Computed values

We ran transition-state theory on r²SCAN+rVV10 on the reaction [C2H5O]* + HfI4 → I* + [C2H5O]HfI3 at a full inhibitor layer of ethanol (bound by EtOH → C2H5O* + ½ H2; 5.7 per nm²), less one molecule per cell, on pristine Ru(0001) (at a gas pressure of 10 Pa, in a 1.57 nm² simulation cell) (remark: not checked against measurements; a lower path may exist; from a constrained structure, not a true saddle; the separated products may be too high; the top may be a constrained point on the way into the layer; with estimated vibrations) and found that its log10 of the net turnover frequency in s⁻¹ at 150 °C, neglecting competing reactions is -1.5, its log10 of the net turnover frequency in s⁻¹ at 250 °C, neglecting competing reactions is -1.7 and its log10 of the net turnover frequency in s⁻¹ at 350 °C, neglecting competing reactions is -1.7.

When the reaction HfCp(NMe2)3 → C11H22HfN3* + H* (by C-H scission; HfCp(NMe2)3 = (cyclopentadienyl)tris(dimethylamido)hafnium) at a full inhibitor layer of 1,2,4-triazole (bound by triazole → C2H3N3*; 2.7 per nm²), less one molecule per cell, on pristine W(110) (at a gas pressure of 10 Pa, in a 1.48 nm² simulation cell) is calculated with transition-state theory on r²SCAN+rVV10 (remark: not checked against measurements; with estimated vibrations), the log10 of the net turnover frequency in s⁻¹ at 150 °C, neglecting competing reactions is 4.1, the log10 of the net turnover frequency in s⁻¹ at 250 °C, neglecting competing reactions is 4.1 and the log10 of the net turnover frequency in s⁻¹ at 350 °C, neglecting competing reactions is 4.0.

When the reaction O-H* + HfCl4 → O-HfCl3* + HCl at a full inhibitor layer of (3-aminopropyl)triethoxysilane (bound by APTES + H* → SiC7H18NO2* + C2H6O; 1.4 per nm²) on amorphous SiO2 film surface with an areal OH density of 4.1/nm² (at a gas pressure of 10 Pa, in a 1.45 nm² simulation cell) is calculated with transition-state theory on rev-vdW-DF2//r²SCAN+rVV10 (remark: not checked against measurements; from a constrained structure, not a true saddle; one patch of a glass that a learned potential made; the products lie above the transition state; the slab has a lower form; with estimated vibrations), the log10 of the net turnover frequency in s⁻¹ at 150 °C, neglecting competing reactions is 4.1, the log10 of the net turnover frequency in s⁻¹ at 250 °C, neglecting competing reactions is 3.8 and the log10 of the net turnover frequency in s⁻¹ at 350 °C, neglecting competing reactions is 3.2.

When the reaction O-H* + MoO2Cl2 → O-MoOCl2(OH)* on amorphous InGaZnO4 film surface with an areal OH density of 6.9/nm² (at a gas pressure of 10 Pa, in a 1.16 nm² simulation cell) is calculated with transition-state theory on r²SCAN+rVV10 (remark: this method missed its lab check on sticking probabilities; a lower path may exist; one patch of a glass that a learned potential made; the adsorbed molecule has a nearly broken bond; the product can fall back, so it assumes a further step that takes 1 s; the slab has a lower form; with estimated vibrations), the log10 of the net turnover frequency in s⁻¹ at 150 °C, neglecting competing reactions is -2.6, the log10 of the net turnover frequency in s⁻¹ at 250 °C, neglecting competing reactions is -1.7, the log10 of the net turnover frequency in s⁻¹ at 350 °C, neglecting competing reactions is -1.1 and the log10 of the net turnover frequency in s⁻¹ at 450 °C, neglecting competing reactions is -2.0.

We ran transition-state theory on rev-vdW-DF2//r²SCAN+rVV10 on the reaction [C4H9S]* + MoCl5 → Cl* + [C4H9S]MoCl4 at a full inhibitor layer of butanethiol (bound by BuSH → C4H9S* + H*; 0.8 per nm²) on clean a-HfO2 surface (at a gas pressure of 10 Pa, in a 1.19 nm² simulation cell) (remark: not checked against measurements; one patch of a glass that a learned potential made; with estimated vibrations) and found that its log10 of the net turnover frequency in s⁻¹ at 250 °C, neglecting competing reactions is 1.9, its log10 of the net turnover frequency in s⁻¹ at 400 °C, neglecting competing reactions is 3.9 and its log10 of the net turnover frequency in s⁻¹ at 550 °C, neglecting competing reactions is 4.0.

When the reaction WF6 → WF5* + F* on bare TiN(100) (1.16 nm² cell, gas at 10 Pa) is calculated with transition-state theory on optB88-vdW//r²SCAN+rVV10 (remark: r2SCAN+rVV10 missed its lab check on sticking probabilities; the path was followed in a higher electronic state), the log10 of the net turnover frequency in s⁻¹ at 150 °C, neglecting competing reactions is 4.2, the log10 of the net turnover frequency in s⁻¹ at 250 °C, neglecting competing reactions is 4.1, the log10 of the net turnover frequency in s⁻¹ at 350 °C, neglecting competing reactions is 4.1 and the log10 of the net turnover frequency in s⁻¹ at 450 °C, neglecting competing reactions is 4.1.

When the reaction Mo(CO)5* + H2 → Mo(CO)5(H2) (which leaves the surface) on AlN(0001), with NH2 on three in four of the top Al atoms and NH3 on the rest, carrying the product of Mo(CO)6 → Mo(CO)5* + CO (at a gas pressure of 10 Pa, in a 1.00 nm² simulation cell) is calculated with transition-state theory on optB88-vdW//r²SCAN+rVV10 (remark: not checked against measurements; the polar slab has an unscreened field), the log10 of the net turnover frequency in s⁻¹ at 150 °C, neglecting competing reactions is -6.0, the log10 of the net turnover frequency in s⁻¹ at 250 °C, neglecting competing reactions is -4.0, the log10 of the net turnover frequency in s⁻¹ at 350 °C, neglecting competing reactions is -2.6 and the log10 of the net turnover frequency in s⁻¹ at 450 °C, neglecting competing reactions is -1.6.

We ran transition-state theory on optB88-vdW//r²SCAN+rVV10 on the reaction N-H* + Ru(tmm)(CO)3 → N-Ru(CO)3(tmm·H)* (Ru(tmm)(CO)3 = tricarbonyl(trimethylenemethane)ruthenium) at a full inhibitor layer of dichlorodimethylsilane (bound by SiMe2Cl2 + H* → SiC2H6Cl* + HCl; 2.6 per nm²) on amorphous Si3N4 with 4.3 NH2 and 4.3 NH per nm² (1.16 nm² cell, gas at 10 Pa) (remark: not checked against measurements; from a constrained structure, not a true saddle; its edge-sharing tetrahedra may be unusually reactive; one patch of a glass that a learned potential made; the product can fall back, so it assumes a further step that takes 1 s; the slab has a lower form; with estimated vibrations) and found that its log10 of the net turnover frequency in s⁻¹ at 150 °C, neglecting competing reactions is -36.2, its log10 of the net turnover frequency in s⁻¹ at 250 °C, neglecting competing reactions is -31.9 and its log10 of the net turnover frequency in s⁻¹ at 350 °C, neglecting competing reactions is -28.9.

When the reaction [C4H9O]* + Ru(tmm)(CO)3 → [C4H9O]Ru(tmm)(CO)2* + CO (Ru(tmm)(CO)3 = tricarbonyl(trimethylenemethane)ruthenium) at a full inhibitor layer of butanal (bound by butanal + H* → C4H9O*; 3.0 per nm²) on hydroxylated monoclinic ZrO2(-111), with 4.5 bridging OH per nm² (1.33 nm² cell, gas at 10 Pa) is calculated with transition-state theory on HSE06-D3(BJ)//r²SCAN+rVV10 (remark: not checked against measurements; an unconfirmed saddle; the separated products may be too high; with estimated vibrations), the log10 of the net turnover frequency in s⁻¹ at 150 °C, neglecting competing reactions is -19.7, the log10 of the net turnover frequency in s⁻¹ at 250 °C, neglecting competing reactions is -16.0 and the log10 of the net turnover frequency in s⁻¹ at 350 °C, neglecting competing reactions is -13.5.

When the reaction [C6H4N3]* + HfCp(NMe2)3 → NMe2* + [C6H4N3]Hf(C5H5)(NMe2)2* (HfCp(NMe2)3 = (cyclopentadienyl)tris(dimethylamido)hafnium) at a full inhibitor layer of benzotriazole (bound by benzotriazole → C6H4N3* + ½ H2; 4.7 per nm²), less one molecule per cell, on pristine Cu(111) (at a gas pressure of 10 Pa, in a 1.48 nm² simulation cell) is calculated with transition-state theory on rev-vdW-DF2//r²SCAN+rVV10 (remark: not checked against measurements; a higher saddle may lie on the way; a surface atom is drawn up, over an unknown barrier; from a constrained structure, not a true saddle; with estimated vibrations), the log10 of the net turnover frequency in s⁻¹ at 150 °C, neglecting competing reactions is -23.6, the log10 of the net turnover frequency in s⁻¹ at 250 °C, neglecting competing reactions is -19.6 and the log10 of the net turnover frequency in s⁻¹ at 350 °C, neglecting competing reactions is -17.2.

When the reaction O-H* + Hf(NMe2)4 → O-Hf(NMe2)3* + HNMe2 (Hf(NMe2)4 = tetrakis(dimethylamido)hafnium) at a full inhibitor layer of aniline (bound by aniline + OH* → C6H6N* + H2O; 2.7 per nm²), less one molecule per cell, on amorphous TiO2 with 4.1 OH per nm² (1.46 nm² cell, gas at 10 Pa) is calculated with transition-state theory on rev-vdW-DF2//r²SCAN+rVV10 (remark: not checked against measurements; from a constrained structure, not a true saddle; one patch of a glass that a learned potential made; the separated products may be too high; with estimated vibrations), the log10 of the net turnover frequency in s⁻¹ at 150 °C, neglecting competing reactions is 4.1, the log10 of the net turnover frequency in s⁻¹ at 250 °C, neglecting competing reactions is 4.1 and the log10 of the net turnover frequency in s⁻¹ at 350 °C, neglecting competing reactions is 3.8.

We ran transition-state theory on optB88-vdW//r²SCAN+rVV10 on the reaction C4H12NSi* + H2 → C4H13NSi + H* at a full inhibitor layer of bis(dimethylamino)dimethylsilane (bound by SiMe2(NMe2)2 + H* → SiC4H12N* + C2H7N; 1.8 per nm²) on amorphous Al2O3 film surface with an areal OH density of 7.2/nm² (at a gas pressure of 10 Pa, in a 1.11 nm² simulation cell) (remark: r2SCAN+rVV10 missed its lab check on layers' densities and losses; one patch of a glass that a learned potential made; the slab has a lower form; with estimated vibrations) and found that its log10 of the net turnover frequency in s⁻¹ at 150 °C, neglecting competing reactions is -26.4, its log10 of the net turnover frequency in s⁻¹ at 250 °C, neglecting competing reactions is -20.6, its log10 of the net turnover frequency in s⁻¹ at 350 °C, neglecting competing reactions is -16.7 and its log10 of the net turnover frequency in s⁻¹ at 450 °C, neglecting competing reactions is -13.8.

When the reaction PH2(tBu) → PH(tBu)* + H* (opening one of the surface's Si-Si bonds; PH2(tBu) = (tert-butyl)phosphine) on Si(110), with one H on each top Si atom (1.25 nm² cell, gas at 10 Pa) is calculated with transition-state theory on ωB97M-V//r²SCAN+rVV10 (remark: r2SCAN+rVV10 missed its lab check on sticking probabilities; the product can fall back, so it assumes a further step that takes 1 s), the log10 of the net turnover frequency in s⁻¹ at 150 °C, neglecting competing reactions is -18.4, the log10 of the net turnover frequency in s⁻¹ at 250 °C, neglecting competing reactions is -15.0, the log10 of the net turnover frequency in s⁻¹ at 350 °C, neglecting competing reactions is -13.5 and the log10 of the net turnover frequency in s⁻¹ at 450 °C, neglecting competing reactions is -13.4.

When the reaction MoOCl4* + H2 → MoHCl4(OH)* on amorphous Ta2O5 with 4.7 OH per nm², carrying the product of MoCl5 → MoCl4* + Cl* (with one of the surface's O pulled off it and onto the Mo in the product's settled form) (1.27 nm² cell, gas at 10 Pa) is calculated with transition-state theory on r²SCAN+rVV10 (remark: not checked against measurements; a higher saddle may lie on the way; one patch of a glass that a learned potential made; the precursor's own reaction is doubtful; the product can fall back, so it assumes a further step that takes 1 s; the reference surface relaxed to a lower form; the slab has a lower form; with estimated vibrations), the log10 of the net turnover frequency in s⁻¹ at 150 °C, neglecting competing reactions is -22.0, the log10 of the net turnover frequency in s⁻¹ at 250 °C, neglecting competing reactions is -20.1, the log10 of the net turnover frequency in s⁻¹ at 350 °C, neglecting competing reactions is -18.7 and the log10 of the net turnover frequency in s⁻¹ at 450 °C, neglecting competing reactions is -17.8.

When the reaction N-H* + PH3 → N-PH2* + H2 on amorphous Si2N2O (1.7 NH2/nm², 3.4 OH/nm², 3.4 NH/nm²) (at a gas pressure of 10 Pa, in a 1.18 nm² simulation cell) is calculated with transition-state theory on ωB97M-V//r²SCAN+rVV10 (remark: r2SCAN+rVV10 missed its lab check on sticking probabilities; its edge-sharing tetrahedra may be unusually reactive; one patch of a glass that a learned potential made; the slab has a lower form), the log10 of the net turnover frequency in s⁻¹ at 150 °C, neglecting competing reactions is -25.9, the log10 of the net turnover frequency in s⁻¹ at 250 °C, neglecting competing reactions is -21.0, the log10 of the net turnover frequency in s⁻¹ at 350 °C, neglecting competing reactions is -17.6 and the log10 of the net turnover frequency in s⁻¹ at 450 °C, neglecting competing reactions is -15.1.

We ran transition-state theory on rev-vdW-DF2//r²SCAN+rVV10 on the reaction [C6H6N]* + MoOCl4 → Cl* + [C6H6N]MoOCl3* at a full inhibitor layer of aniline (bound by aniline → C6H6N* + ½ H2; 2.6 per nm²) on bare Mo(110) (1.54 nm² cell, gas at 10 Pa) (remark: not checked against measurements; each molecule is taken to wait as the bound ion; the adsorbed precursor is ionized, so this holds only at about one per cell; the product can fall back, so it assumes a further step that takes 1 s; with estimated vibrations) and found that its log10 of the net turnover frequency in s⁻¹ at 250 °C, neglecting competing reactions is -10.9, its log10 of the net turnover frequency in s⁻¹ at 400 °C, neglecting competing reactions is -8.7 and its log10 of the net turnover frequency in s⁻¹ at 550 °C, neglecting competing reactions is -7.5.

We ran transition-state theory on optB88-vdW//r²SCAN+rVV10 on the reaction pyridine → C5H4N* + H* (by C-H scission) on Cu2O(100) with 5.6 bridging OH per nm² (a model of copper's native oxide) (1.43 nm² cell, gas at 10 Pa) (remark: r2SCAN+rVV10 missed its lab check on sticking probabilities; a by-product's leaving isn't counted; the product can fall back, so it assumes a further step that takes 1 s) and found that its log10 of the net turnover frequency in s⁻¹ at 150 °C, neglecting competing reactions is -9.6, its log10 of the net turnover frequency in s⁻¹ at 250 °C, neglecting competing reactions is -9.4, its log10 of the net turnover frequency in s⁻¹ at 350 °C, neglecting competing reactions is -9.8 and its log10 of the net turnover frequency in s⁻¹ at 450 °C, neglecting competing reactions is -10.0.